Computed values

crystal & space group & method & result \\
\hline
BaLa2Mg9 & R-3m & r2SCAN & states at the Fermi level per eV per atom of its element (Ba 5d) 1.18; states at the Fermi level per eV per atom of its element (La 5d) 1.92; states at the Fermi level per eV per atom of its element (La 4f) 0.15 \\
Ba$_2$Ca$_2$P$_2$Se & I4/mmm & r²SCAN+rVV10 & mean Bader basin volume (Ba) 32.9 Å³; mean Bader basin volume (Ca) 14.6 Å³; mean Bader basin volume (P) 51.4 Å³; mean Bader basin volume (Se) 31.2 Å³ \\
Mg$_3$Hg & P6$_3$/mmc & r2SCAN & unscreened plasma energy of free electrons 4.63 eV; least unscreened plasma energy over polarisations 4.08 eV; lowest plasmon 9.83 eV; plasmonic quality −ε1/ε2 at 633 nm 0.46; sunlight absorbed by an opaque piece 31 %; daylight through a 10 nm film 10 % \\
BaY5Bi6 & C2/m & r²SCAN+rVV10 & field gradient Vzz (Ba) 0.55 ×10²¹ V/m²; field gradient's asymmetry (Ba) 0.31; quadrupole coupling size (Ba) 3.11 MHz; highest NQR line (Ba) 1.58 MHz \\
Fe$_2$Ti$_3$Nb(PO$_4$)$_6$ & P1 & r²SCAN+U & bulk modulus 137 GPa \\
TiTa4Mn5 & P4/mmm & r2SCAN & nearest neighbours (Ta–Mn) 2.60 Å; nearest neighbours (Ti–Mn) 2.62 Å \\
MnO$_2$ (manganese(IV) oxide) & Pbcn & r²SCAN+U & electron density of states mass 1.9 m_e; effective density of conduction states at 300 K 6.4e+19 per cm³; distance to the next conduction band of its spin 0.18 eV; hole mass 2.0 m_e; hole density of states mass 2.1 m_e; effective density of valence states at 300 K 7.4e+19 per cm³ \\
C$_7$H$_4$N$_4$S & P2$_1$/c & r²SCAN+rVV10 & field gradient Vzz (S) 16.6 ×10²¹ V/m²; field gradient's asymmetry (S) 0.48; quadrupole coupling size (S) 27.8 MHz; highest NQR line (S) 14.4 MHz \\
Mn$_2$Fe(PO$_4$)$_3$ & C2/c & r²SCAN+U & electron mass (at 5° from the normal to the bc plane) 2.7 m_e; electron mass (at 5° from c) 11 m_e; electron mass (along b) 14 m_e \\
Y$_6$BiP$_3$Se$_2$ & C2/m & r2SCAN & shear modulus 53.2 GPa; Young's modulus 131 GPa; Poisson ratio 0.23; density 5.58 g/cm³; hydrostatic bulk modulus 80.9 GPa; universal anisotropy index 0.60 \\
Co2Ni7Pt2 & C2/m & r2SCAN & mean Bader basin volume (Co) 10.7 Å³; mean Bader basin volume (Ni) 10.5 Å³; mean Bader basin volume (Pt) 16.2 Å³ \\
FrAuGa & Cmce & r2SCAN & plasma frequency 0.75 eV; rms Fermi velocity 4.55 ×10⁵ m/s; resistivity times mean free path 405 ×10⁻¹⁶ Ω m²; lowest plasma frequency 0.74 eV; highest plasma frequency 0.77 eV; resistivity times mean free path along best axis 352 ×10⁻¹⁶ Ω m² \\
Mg3Pt4Al & P4/mmm & r2SCAN & elastic constant (C11) 233 GPa; elastic constant (C12) 93.8 GPa; elastic constant (C13) 124 GPa; elastic constant (C33) 186 GPa; elastic constant (C44) 84.3 GPa; elastic constant (C66) 65.8 GPa \\
Ba$_3$Al$_2$ZrO$_8$ & P-3m1 & r2SCAN & electron mass (in the ab plane) 1.6 m_e; electron mass (along c) 8.4 m_e \\
Y$_5$Sb$_3$ & P6$_3$/mcm & r²SCAN+rVV10 & shear modulus 43.0 GPa; Young's modulus 108 GPa; Poisson ratio 0.25; density 6.15 g/cm³; hydrostatic bulk modulus 71.3 GPa; universal anisotropy index 0.09 \\
Cu$_2$ZnGeSe$_4$ (CZGSe) & I-4 & r2SCAN & elastic constant (C11) 93.5 GPa; elastic constant (C12) 54.6 GPa; elastic constant (C13) 55.4 GPa; elastic constant (C33) 93.1 GPa; elastic constant (C44) 42.0 GPa; elastic constant (C66) 42.4 GPa \\